First-principles data

F$_6$GaRu in R$\bar{3}$ | GGA-PBEsol | lowest optical phonon at the zone centre (negative if imaginary) 142.0 cm⁻¹
Au$_2$F$_6$Mn in C2/m | PET-OMat-S (machine-learned potential) | lowest optical phonon at the zone centre (negative if imaginary) -31.39 cm⁻¹
AlInPSb in P$\bar{4}$m2 | GGA-PBEsol | lowest optical phonon at the zone centre (negative if imaginary) 40.35 cm⁻¹
C3H5AuFN in P21/m | rVV10 | lowest optical phonon at the zone centre (negative if imaginary) 30.62 cm⁻¹
ordered Sr$_{0.5}$Ca$_{0.5}$O$_2$ in C2 | AM05 | lowest optical phonon at the zone centre (negative if imaginary) 130.9 cm⁻¹
ScAl4N5 in Imm2 | PET-OMAD-S (machine-learned potential) | lowest optical phonon at the zone centre (negative if imaginary) 152.8 cm⁻¹
Ca$_4$HgSe$_5$ in R$\bar{3}$m | MACE-MPA-0 (machine-learned potential) | lowest optical phonon at the zone centre (negative if imaginary) 25.55 cm⁻¹
CrFeNd$_2$O$_6$ in P4/mmm | PET-OMat-S (machine-learned potential) | lowest optical phonon at the zone centre (negative if imaginary) -101.3 cm⁻¹
AgAsSb$_2$Si$_2$ in Cc | PET-OMat-S (machine-learned potential) | lowest optical phonon at the zone centre (negative if imaginary) 29.81 cm⁻¹
ErCuGe in P63/mmc | PET-OMat-S (machine-learned potential) | lowest optical phonon at the zone centre (negative if imaginary) -72.57 cm⁻¹
C$_2$InV$_5$ in Immm | PET-OMat-S (machine-learned potential) | lowest optical phonon at the zone centre (negative if imaginary) 112.8 cm⁻¹
Ge$_3$O$_8$Ru in Immm | SevenNet-l3i5 (machine-learned potential) | lowest optical phonon at the zone centre (negative if imaginary) 137.9 cm⁻¹
NiCu3O6 in Cmmm | GGA-PBEsol (remark: doubtful) | lowest optical phonon at the zone centre (negative if imaginary) -70.28 cm⁻¹
Hf5Mn4Cu in P4/mmm | MACE-MPA-0 (machine-learned potential) | lowest optical phonon at the zone centre (negative if imaginary) 44.26 cm⁻¹
FeIrNiTa in Pmmm | GGA-PBEsol | lowest optical phonon at the zone centre (negative if imaginary) 132.4 cm⁻¹
ordered MgTe$_{0.375}$Se$_{0.625}$ in Cm | rVV10 | lowest optical phonon at the zone centre (negative if imaginary) 36.41 cm⁻¹
Ca$_2$Cl$_2$OS in C2 | rev-vdW-DF2 | lowest optical phonon at the zone centre (negative if imaginary) -59.20 cm⁻¹
Ca$_6$NZn$_2$ in Fm$\bar{3}$m | PET-OMat-S (machine-learned potential) | lowest optical phonon at the zone centre (negative if imaginary) -59.56 cm⁻¹
GeLaZn in P6$_3$/mmc | HSE | lowest optical phonon at the zone centre (negative if imaginary) 71.38 cm⁻¹
Ag$_6$Ta$_7$ in R$\bar{3}$m | PET-OMAD-S (machine-learned potential) | lowest optical phonon at the zone centre (negative if imaginary) 52.40 cm⁻¹
RbBrF2 in R-3m | SOGGA | lowest optical phonon at the zone centre (negative if imaginary) 64.61 cm⁻¹
C18H12N2O2 in C2, at 4 GPa | PET-OMat-S+D3(BJ) (machine-learned potential) | lowest optical phonon at the zone centre (negative if imaginary) 89.89 cm⁻¹
AlNi$_{12}$Si$_3$ in P4/mmm | MACE-MPA-0 (machine-learned potential) | lowest optical phonon at the zone centre (negative if imaginary) 87.51 cm⁻¹
GaPd$_6$W in P4/mmm | MACE-MPA-0 (machine-learned potential) | lowest optical phonon at the zone centre (negative if imaginary) 94.46 cm⁻¹
Ba$_2$Br$_6$InK in R3 | PET-OMAD-S (machine-learned potential) | lowest optical phonon at the zone centre (negative if imaginary) 30.27 cm⁻¹
Co$_3$Mo$_3$Pt$_2$ in Pmm2 | MACE-MPA-0 (machine-learned potential) | lowest optical phonon at the zone centre (negative if imaginary) 85.95 cm⁻¹
AuCu$_4$Hf in F$\bar{4}$3m | PET-MAD-S 1.6 (machine-learned potential) | lowest optical phonon at the zone centre (negative if imaginary) 107.6 cm⁻¹
Co$_3$InY$_3$ in Cmcm | MACE-MPA-0 (machine-learned potential) | lowest optical phonon at the zone centre (negative if imaginary) 51.07 cm⁻¹
hcp Cu | r²SCAN | lowest optical phonon at the zone centre (negative if imaginary) 114.7 cm⁻¹
C$_4$Cl$_3$CoO$_4$Pb in R3, using the C$_4$Cl$_3$CoO$_4$Sn cell parameters | r2SCAN+D3(BJ) | lowest optical phonon at the zone centre (negative if imaginary) 44.35 cm⁻¹
AgAuCu$_2$In in R3m | MACE-MPA-0 (machine-learned potential) | lowest optical phonon at the zone centre (negative if imaginary) 42.68 cm⁻¹
AlTa$_5$ in Cmmm | EAM (force field) (remark: doubtful: it relaxed to a cell whose proportions differ from the given one's by over 8%) | lowest optical phonon at the zone centre (negative if imaginary) 64.58 cm⁻¹